DFT results

formula, space group, method, remark, ω_max(Γ) [cm⁻¹]
TaNiCu, P-6m2, PBEsol, without LO-TO splitting, 285
ZrNbCAs, P-3m1, PET-OMat-S (machine-learned potential), without LO-TO splitting, 566